First-principles data

Crystal & Symmetry & System & Functional & Result \\
\hline
PbSn4Te5 & C2/m & Pb_{i}^0, periodic cell with 30 atoms & r²SCAN & largest shift of a host atom 3.106 Å \\
beta-SeO2 & - & As_{Se} (site 1 of 2), 1/8 substitution & r²SCAN & net spin moment of the cell 1 μB; largest spin moment on one atom 0.247 μB \\
RbSeS2 & P1 & - & PBEsol & volume 29.0 Å³ per atom \\
TiMoAlN & P-3m1 & C_{N} (next to 6 Mo), 1/8 substitution & PBEsol+DMFT & largest lasting moment of a d shell in the paramagnet 0.117 μB; largest instantaneous moment of a d shell 1.772 μB \\